Computed values

We ran r²SCAN on a (11-20)-oriented surface of InAlO3 (indium aluminum oxide) (R3m, no. 160) (8.1 Å thick film) and found that its average distance from each atom to its closest neighbor is 1.886 angstrom, its film thickness measured between the outermost atomic centers is 7.958 angstrom and its minimum atomic pair distance r_min is 1.715 angstrom.
When a (010)-oriented surface of AsNb6P5 (Imm2, no. 44) (10.0 Å thick film) is calculated with PBEsol, the average distance from each atom to its closest neighbor is 2.469 angstrom, the film thickness measured between the outermost atomic centers is 8.374 angstrom and the minimum atomic pair distance r_min is 2.367 angstrom.
When a slab model of the (100) surface of tin (thickness of about 12 Å, with substitution of the outermost Sn by Sb) is calculated with PBE, the average distance from each atom to its closest neighbor is 2.960 angstrom, the vertical distance between the top and bottom atoms is 8.533 angstrom and the distance from a substituent to the closest unsubstituted atom of the slab is 2.960 angstrom.
We ran r²SCAN on a (010)-oriented surface of AsGa3Sb2 (Imm2, no. 44) (6.3 Å thick film) and found that its average distance from each atom to its closest neighbor is 2.535 angstrom, its film thickness measured between the outermost atomic centers is 4.761 angstrom and its minimum atomic pair distance r_min is 2.469 angstrom.